Computed values

Within a learned potential, on a structure that the potential relaxed and DFT didn't, Na6Si2O7 [P1] is found to have a volume by a learned potential, on a structure that it relaxed and DFT didn't of 12.65 Å³ per atom, a formation energy by a learned potential, on a structure that it relaxed and DFT didn't of -2.462 eV per atom and an energy above rivals by a learned potential, on a structure that it relaxed and DFT didn't of 37 meV per atom. Experimentally, Na6Si2O7 (phase not stated) has a formation enthalpy of -3632 kJ/mol (298 K).
Within a learned potential, on a structure that the potential relaxed and DFT didn't, CrLiN3Sr [P2_1] is found to have a volume by a learned potential, on a structure that it relaxed and DFT didn't of 13.06 Å³ per atom, a formation energy by a learned potential, on a structure that it relaxed and DFT didn't of -0.641 eV per atom and an energy above rivals by a learned potential, on a structure that it relaxed and DFT didn't of 113 meV per atom.
GaGeLiOs [F-43m] was studied in a learned potential, on a structure that the potential relaxed and DFT didn't, where its volume by a learned potential, on a structure that it relaxed and DFT didn't equals 13.81 Å³ per atom, its formation energy by a learned potential, on a structure that it relaxed and DFT didn't equals -0.101 eV per atom and its energy above rivals by a learned potential, on a structure that it relaxed and DFT didn't equals 157 meV per atom.
CsC8P [P21/m] was studied in a learned potential, on a structure that the potential relaxed and DFT didn't, where its volume by a learned potential, on a structure that it relaxed and DFT didn't equals 15.32 Å³ per atom, its formation energy by a learned potential, on a structure that it relaxed and DFT didn't equals -0.014 eV per atom and its energy above rivals by a learned potential, on a structure that it relaxed and DFT didn't equals 100 meV per atom.
AuHgSe2Tl [P2/c] was studied in a learned potential, on a structure that the potential relaxed and DFT didn't, where its volume by a learned potential, on a structure that it relaxed and DFT didn't equals 26.62 Å³ per atom, its formation energy by a learned potential, on a structure that it relaxed and DFT didn't equals -0.184 eV per atom and its energy above rivals by a learned potential, on a structure that it relaxed and DFT didn't equals 55 meV per atom.
Within a learned potential, on a structure that the potential relaxed and DFT didn't, K3Ru8P9 [P-3m1] is found to have a volume by a learned potential, on a structure that it relaxed and DFT didn't of 18.58 Å³ per atom, a formation energy by a learned potential, on a structure that it relaxed and DFT didn't of -0.276 eV per atom and an energy above rivals by a learned potential, on a structure that it relaxed and DFT didn't of 328 meV per atom.
Within a learned potential, on a structure that the potential relaxed and DFT didn't, Li4O5Sb [P-1] is found to have a volume by a learned potential, on a structure that it relaxed and DFT didn't of 9.31 Å³ per atom, a formation energy by a learned potential, on a structure that it relaxed and DFT didn't of -1.957 eV per atom and an energy above rivals by a learned potential, on a structure that it relaxed and DFT didn't of 74 meV per atom.
HgY2 [P-62m] was studied in a learned potential, on a structure that the potential relaxed and DFT didn't, where its volume by a learned potential, on a structure that it relaxed and DFT didn't equals 27.41 Å³ per atom, its formation energy by a learned potential, on a structure that it relaxed and DFT didn't equals -0.409 eV per atom and its energy above rivals by a learned potential, on a structure that it relaxed and DFT didn't equals 106 meV per atom.